DFT (LDA) run on CrNa3Cl6 in P-31c, Cl-site Se (Se_{Cl}), on 1 of 24 sublattice sites (remark: doubtful) finished: total spin magnetic moment of the cell = 11 Bohr magnetons, largest local spin magnetic moment μ_spin = 3.137 Bohr magnetons